Calculated properties

- Al$_2$GeS [#122], temperature: 300: HSE component of the lattice thermal conductivity tensor along c at 300 K (DFT-HSE06, BTE) 16.48 W m⁻¹ K⁻¹
- NaFe2Mo2O8(OH)·H2O [Cm]: r²SCAN (remark: the magnetic order is undecided) largest atomic magnetic moment 3.41 Bohr magnetons, saturation magnetic polarisation J$_s$ 0.00 T, energy gain of the FM state over the most stable alternative spin configuration -1 meV per magnetic atom
- Cu$_2$CdGeTe$_3$S [#8]: r²SCAN cell volume per atom 26 Å3/atom
- Cu$_2$MnS$_3$ [#43]: r²SCAN cell volume per atom 18 Å3/atom